r2SCAN+rVV10 predicts that the reaction Si-H* + Ta(NMe2)5 → Si-NMe2* + TaH(NMe2)4 (ligand's swap with surface hydrogen) on 2×1-reconstructed Si(100) surface with each dimer atom capped by a single hydrogen atom (1.18 nm² supercell) (remark: so low a frequency is only rough) has a lower limit for the imaginary reaction-coordinate frequency of the activated complex of 98 cm⁻¹.

DD-PBE0 on HSE06 geometries predicts that an Au dopant on a Si site (AuSi) in 4H-silicon carbide (4H polytype, charge 0, spin 3/2, on the hexagonal site of Si, about C3v symmetry, nucleus: Si with 4 C at 1.85 to 1.89 Å, 3.11 Å from the atom with the most spin, mean of 6 alike) (remark: the isotropic part lacks core polarization) has a ²⁹Si isotropic hyperfine coupling constant of 3.01 MHz and a silicon-29 dipolar hyperfine coupling constant (A∥ − A_iso)/2 of -0.33 MHz.

PBE0-D3(BJ)//ωB97X-D3(BJ) gives the gas-phase ion-pair formation e⁻ + MnCp(CO)(NCMe) → MnCp(NCMe)⁻ + CO⁺ + e⁻ (NCMe: acetonitrile) (remark: not checked against measurements; a ground state's spin is unsure) a thermodynamic threshold (T = 0 K) of 14.32 eV.

ωB97X-D3(BJ) predicts that the transition state for conversion of SiF2(OH)2 and H2O into SiF(OH)3 and HF by homogeneous vapor-phase protonolysis (on the singlet potential energy surface) has a Si-F distance (breaking bond) of 2.04 Å, a Si-F Mayer bond order (breaking bond) of 0.48, a H-O distance (breaking bond) of 1.10 Å, a H-O Mayer bond order (breaking bond) of 0.63, a Si-O distance (forming bond) of 1.79 Å and a Si–O Mayer bond order (forming bond) of 0.80.

r2SCAN+rVV10 gives the reaction Al(CH3)2* + H* → AlCH3* + CH4(g) (elimination from an adsorbed fragment; the group's CH3 leaves with the other site's H) at two bonded surface atoms (In-H and N-Al(CH3)2) on otherwise bare InN(10-10) (1.61 nm² surface cell) (remark: the surface rearranged as it relaxed) a Bader atomic charge Q(In) of the reacting atom in the transition-state structure of 1.04 e, a Bader atomic charge Q(H) of the reacting atom in the transition-state structure of -0.04 e, a Bader atomic charge Q(Al) of the reacting atom in the transition-state structure of 2.44 e and a Bader atomic charge Q(C) of the reacting atom in the transition-state structure of -0.57 e.

r2SCAN with semicore states gives an O atom (bonded to 4 In at 2.15 to 2.34 Å) in In2O3 (amorphous) (defect-free, melt-quenched sample 5) (remark: such values missed their lab check; a learned potential made the glass) a ¹⁷O quadrupolar coupling constant C_Q of -3.19 MHz.

r2SCAN on r2SCAN+rVV10 geometries gives a C atom (in C9H24HfN3; bonded to 3 H and C; one of 3 alike) of the adsorbed product of the step O-H* + Hf(NEtMe)4 → O-Hf(NEtMe)3* + HNEtMe on hydroxylated hexagonal La2O3(0001), with 10.0 OH per nm² (coverage 0.83 per nm²) (remark: one of several forms of this termination; the surface is metastable, as it has a lower form; the product may have lower forms) a ground-state partial charge on C from Bader analysis of 0.06 e and an initial-state C 1s CLS range over like atoms (max − min) of 0.27 eV.

HSE06 ΔSCF gives an O atom (bonded to 3 Si at 1.71 to 1.90 Å; 2.3 Å from the defect's centre; 0.5 Å into the 4H-SiC from the interface) at a Si vacancy (charge +2; 2.2 Å into the 4H-SiC from the interface) in a stack of SiO2 on 4H-SiC(11-20) (remark: atoms' shifts narrowly missed their lab check; one small model of the interface; includes a wider rearrangement of the stack; atoms move off their sites) an O 1s BE shift vs. the same atom without the defect of 2.42 eV.

r2SCAN+rVV10 predicts that the reaction O-H* + O-Al(OiPr)2* → (O)2Al(OiPr)* + iPrOH (later ligand exchange; following O-H* + Al(OiPr)3 → O-Al(OiPr)2* + iPrOH; the grafted Al is bonded to one O and two OH of the surface) on hydroxylated α-Al2O3(0001), with 15.3 bridging OH per nm² (1.37 nm² cell) has an E_HOMO − E_vac of the slab after the reaction step with any gaseous product removed of -5.84 eV, a lowest unoccupied orbital energy of the slab on the vacuum scale after the step, once any gaseous product has left of -0.85 eV and a change in outward dipole moment per cell from the pre-reaction to the post-reaction surface (any gaseous product removed) of 0.01 e Å.

HSE06 predicts that a Hg dopant on an Al site (HgAl) in aluminum nitride (charge 0, spin 1/2, about C3v symmetry, nucleus: Al with 4 N at 1.87 to 1.89 Å, 1.89 Å from the atom with the most spin, mean of 3 alike) (remark: the isotropic part lacks core polarization) has a ²⁷Al isotropic hyperfine coupling constant of -20.5 MHz and an axial part b of the aluminum-27 hyperfine interaction (A∥ = A_iso + 2b) of 0.64 MHz.

rev-vdW-DF2 predicts that CH2C(C)CH2 adsorbed on Al-terminated D023-ZrAl3(110) (remark: this method missed its lab check) has an E_f (vs. CH4(g), H2(g)) of 4.03 eV.

harmonic transition-state theory on r2SCAN+rVV10//rev-vdW-DF2 gives HCHO* → CH2* + O* on Rh(111) precovered with 11.9 F/nm² (surface cell area 1.01 nm²) (remark: the same calculation in rev-vdW-DF2 missed its lab check on clean surfaces' barriers; the barrier may be too high, as the path starts above the reactants' lowest state; the layer rearranges into a higher form than its reference, and a lower one may exist; the slab's lower magnetic state isn't used) a decadic logarithm of the forward rate coefficient in s⁻¹ at 200 °C of -18.4, a decadic logarithm of the forward rate coefficient in s⁻¹ at 300 °C of -13.1, a decadic logarithm of the forward rate coefficient in s⁻¹ at 400 °C of -9.3, a log10 of the backward rate constant in site⁻¹ s⁻¹ at 300 °C and unit coverages of -2.2 and a log10 of the reactive sticking coefficient at 300 °C, neglecting site blocking by the layer of -18.0.

HSE06 predicts that an O vacancy near the interface of amorphous HfO2 on amorphous Al2O3 (0.9 Å into the amorphous Al2O3 from interface 1) (remark: one site in one model; a metastable level; a lower structure may be missing; this method missed its lab check) has a thermodynamic charge-state transition energy (+2/+1) measured from the valence band top of amorphous HfO2 of 3.96 eV.

rev-vdW-DF2 predicts that CoCl2 adsorbed on Al/Co-terminated CoAl(110) precovered with 3.3 CH3CH(CH2)CH3 per nm² (0.91 nm² cell) (remark: this method missed its lab check on clean surfaces) has an adsorption energy (negative values indicate binding) of -3.01 eV.

r²SCAN gives titanium mononitride (space group Fm-3m, No. 225) (under [221] uniaxial tensile stress) (remark: past the first instability in r2SCAN) a transverse strain along [1-10] at 12.5% tensile strain of -2.7 %.

r2SCAN + transition-state theory with a kT/h prefactor predicts that an O vacancy near the interface of Al2O3 on 4H-SiC(0001) (0.5 Å into the amorphous Al2O3 from interface 2, the C face, (000-1), of 4H-SiC against Al2O3, total charge +1, reaction: H in the O vacancy → the vacancy + H on a nearby anion) (remark: one path at one site in one model; the reactants have a lower arrangement; not checked against measurements) has a log₁₀ of the forward reaction rate (s⁻¹) including zero-point energy at 125 °C of -15.2 and a log₁₀ of the forward reaction rate (s⁻¹) including zero-point energy at 400 °C of -3.5.

CCSD(T)//ωB97X-D3(BJ) gives the gas-phase dissociative electron attachment e⁻ + ZnMe(SiCl3) → Zn(SiCl3) + CH3⁻ (remark: not checked against measurements) a thermodynamic threshold (T = 0 K) of 3.07 eV.

r²SCAN predicts that a nickel monosilicide(100) slab (space group Pnma, No. 62) (MnP-type structure, axes b < a < c, 15.3 Å slab, with a stepped cut in a cell of 6.49 × 6.49 Å at 118°) (remark: may depend on the slab's thickness) has a work function (the lower of its 2 distinct values) of 4.80 eV and a work function (the higher of its 2 distinct values) of 4.91 eV.

r2SCAN ΔSCF on r2SCAN+rVV10 geometries gives a Mn atom (in CHMnO2; bonded to O, and to 3 O of the surface) of the adsorbed product of the step O-Mn(EtCp)* + HCOOH → O-Mn(O2CH)* + EtCpH (earlier: Mn(EtCp)2 binds at O-H and loses EtCp as EtCpH) on α-cristobalite SiO2(101) with 4.9 single silanols per nm² (coverage 0.61 per nm²) (remark: its lab check passed, but had no case like this; its calibration, in a metal, may not carry over; the product may have lower forms; less sure, as electrons probably drifted into a level that the hole pulls down; about the mean of a spin-split line; less sure for a transition metal in a compound) a BE(Mn 2p3/2) relative to E_vac of the surface prior to adsorption (single-line experimental calibration) of 647.32 eV.

a mean-field microkinetic model on RPBE//rev-vdW-DF2 (worse than guessing on published processes) gives the NiAl film grown by thermal ALD from successive Ni(CO)4, AlI3 and H2 exposures, in that order, on Al/Ni-terminated NiAl(110) (doses: 10 Pa for 2 s then 100 Pa for 10 s then 100 Pa for 10 s, with 5 s purges) (remark: this model missed its lab check; growth from the precursor alone may be false; the model has no sink for the precursor's carbon, so any that stays limits growth; unlimited, CVD-like growth from an endless supply of gas, off the film's composition) a net Al growth per cycle at 400 °C of 42 atoms/nm² and a net Ni growth per cycle at 400 °C of 3000 atoms/nm².

PBEsol on r2SCAN geometries predicts that a Pd dopant on an Al site (PdAl) in Al1 Mo3 (space group Pm-3n, No. 223) (element-rich limits at μ_i = μ_i(pure element) or where a vacancy formation energy reaches zero, other compounds neglected) (remark: not checked against measurements) has a heat of solution of bulk palladium at the Mo-rich limit of 0.27 eV and a heat of solution of bulk palladium at the Al-rich limit of 1.23 eV.

r²SCAN predicts that a Ga atom (bonded to 5 O; 3.95 Å from the defect) at interstitial H (charge -1; as a hydroxyl; nearest metals Ga at 2.3 Å, Zn at 2.5 Å, In at 2.6 Å, Ga at 3.1 Å and In at 3.1 Å) in a-InGaZnO (In:Ga:Zn = 2:3:1) (remark: such values missed their lab check; a learned potential made the glass; metals trap two of the electrons, and in HSE06 such forms are almost never as stable as charge +1; includes a lasting rearrangement of the glass) has a ⁷¹Ga C_Q of 12.9 MHz and an EFG tensor asymmetry of 0.19.

r2SCAN-D4/SMD//B3LYP-D4 gives the cleavage of the Zr–O bond by H3PO4 in water for the Zr(OH)F2-OZr(OH)3 cluster model of ZrO2 (3 added explicit waters, c(etchant) = 1 mol/L, via initial addition of the new group to the metal) (remark: this method missed its lab check; includes the metal's uptake of water; the metal may hold too few waters; forms with a further bridge, which can be much lower, were left out) a reactant-complex free energy at 25 °C, referenced to the free reactants of -103.1 kJ mol⁻¹, a Gibbs free energy of the first transition state (Zr-O bond formation) relative to the separated reactants at 25 °C of -96.5 kJ mol⁻¹, a Gibbs free energy of the first intermediate (bond intact, new non-water ligand on the metal) relative to the separated reactants at 25 °C of -141.4 kJ mol⁻¹, a TS2 free energy referenced to the free reactants (H-transfer step, T = 25 °C) of -119.3 kJ mol⁻¹, a ΔG(separated reactants → Int2) at 25 °C, with the bond still intact and a new ligand other than water on the metal of -131.4 kJ mol⁻¹ and a ΔG(TS3, Zr–O formation) vs. separated reactants at 25 °C of -104.0 kJ mol⁻¹.

ωB97M-V//r2SCAN+rVV10 gives the reaction NH3(g) + CH3* → NH2* + CH4(g) (exchange with a surface group; the molecule's H atom bonds to the surface group's C atom, and the rest of the molecule stays on the surface) at a surface In atom next to N on otherwise bare GaN(10-10) (neighbouring N atom carrying H, lateral cell area 1.32 nm²) (remark: not checked against measurements) a binding energy before reaction (negative if bound) of -1.61 eV, an energy change on going from the separated reactants to the separated products of -0.59 eV, a ΔE_rxn from the separated reactants to the adsorbed products, prior to desorption of -0.89 eV and an E_des of the gaseous product of 0.30 eV.

HSE06 predicts that interstitial hydrogen in amorphous indium scandium oxide (In:Sc = 5:1) (remark: a learned potential made the glass; not checked against measurements; the RPA puts such levels lower in energy) has a std. dev. among sites of the +1/-1 transition energy level (only hydride sites kept for q = -1) of 0.17 eV.

rev-vdW-DF2 predicts that an ordered monolayer of the thiol C6H6S (R-SH → RS* + H*, R = phenyl, H* on a surface anion) on pristine (10-10) surface of wurtzite ZnO (molecules packed at 2.39 per nm², 2 to a cell) (remark: this kind of calculation missed its lab check; such tilts were far too large) has a mean chain tilt from the substrate normal of 78 deg.

r²SCAN gives an O atom (bonded to 2 Ga and 1 Zn; 2.87 Å from the defect) at interstitial H (charge -1; as H on metal; nearest metals In at 1.8 Å, In at 2.2 Å, Zn at 2.4 Å, Ga at 3.1 Å and Ga at 3.3 Å) in InGaZnO4 (amorphous) (remark: such values missed their lab check; a learned potential made the glass; usually not the lowest form at this charge; includes a lasting rearrangement of the glass) a ¹⁷O quadrupolar coupling constant C_Q of 5.93 MHz and an EFG tensor asymmetry of 0.35.

r²SCAN gives an O atom (bonded to 4 Ga; to 3 Ga without the defect; 3.12 Å from the defect) at an O vacancy (charge +2; the missing O was bonded to 3 Ga; nearest metals Ga at 1.8 Å, Ga at 2.4 Å, Ga at 2.6 Å, Ga at 2.9 Å and Ga at 3.3 Å) in amorphous Ga-Zn oxide (Ga:Zn = 5:1) (remark: such values missed their lab check; a learned potential made the glass; includes a lasting rearrangement of the glass; the sign means little, as η is near 1) a ¹⁷O quadrupolar coupling constant C_Q of 1.33 MHz and an EFG tensor asymmetry of 0.97.

PBE0-D3(BJ)/SMD//B3LYP-D4 gives the aqueous cleavage of the Si-O bond of Si-OH at a corner of the cube Si8O12, whose other corners bear H (a cluster model of SiO2) by OH⁻ (3 further explicit waters, etchant at 1 mol/L, associative path) (remark: this method missed its lab check) a largest free energy barrier at 25 °C measured from the reactants or any preceding minimum of 68.9 kJ mol⁻¹ and a log10(k_Eyring/s⁻¹) per bond at 25 °C with 1 mol/L etchant of 0.7.

r²SCAN gives a Sb dopant on a Ti site (SbTi) in dititanium nitride (space group P42/mnm, No. 136) (element-rich limits at μ_i = μ_i(pure element) or where a vacancy formation energy reaches zero, other compounds neglected) (remark: not checked against measurements; may not be converged with the cell's size) a heat of solution of bulk antimony at the Ti-rich limit of 4.56 eV and a heat of solution of bulk antimony at the N-rich limit of 2.36 eV.

CCSD(T)//ωB97X-D3(BJ) gives the gas-phase ligand exchange Al(CH3CH(CH3)O)(CH3)2 + GeH4 → AlH(CH3)2 + GeH3OCH(CH3)2 (remark: not checked against measurements) a heat of reaction ΔH at 298 K of 121.5 kJ mol⁻¹.

optB88-vdW//rev-vdW-DF2 gives the reaction MoI4(gas) + 4 SiH3Cl(gas) ⟶ MoSi2(solid) + 2 SiCl2(gas) + 6 H2(gas) + 2 I2(gas) (remark: this method missed its lab check, putting depositions too far uphill) an electronic energy of reaction of 2.45 eV, a Gibbs free energy change at 200 °C for gaseous reactants and products each at 1 bar of -0.44 eV, a Gibbs free energy change at 300 °C for gaseous reactants and products each at 1 bar of -0.97 eV and a Gibbs free energy change at 400 °C for gaseous reactants and products each at 1 bar of -1.51 eV.